Q: What does transition-state theory on rev-vdW-DF2//r²SCAN+rVV10 give for (cyclopentadienyl)tris(dimethylamido)hafnium adsorbed on Si-H-terminated α-cristobalite SiO2(101) (4.9 groups/nm²) (1.63 nm² cell, gas at 10 Pa) (remark: not checked against measurements)?
A: The log10 of the equilibrium fractional coverage by the intact molecule, ignoring reactions (250 °C) is -10.5.